First-principles data

1. low-density a-InGaZnO4 (ρ = 5.24 g/cm³), O atom (bonded to 1 In, 1 Ga and 1 Zn; 3.69 Å from the defect) at an O vacancy (charge +2; the missing O was bonded to 1 Ga and 2 Zn; nearest metals Zn at 2.1 Å, Zn at 3.1 Å, Zn at 3.3 Å, Zn at 3.4 Å and In at 3.4 Å): DFT-r2SCAN (remark: not checked against measurements; a learned potential made the glass; includes a lasting rearrangement of the glass; without the cell's charged background, about 0.2 eV higher per unit of positive charge; with the core hole its sign may differ) initial-state O 1s binding-energy shift (relative to its element's mean in the defect-free film) 0.47 eV, initial-state O 1s binding-energy shift (relative to the same atom without the defect) 0.10 eV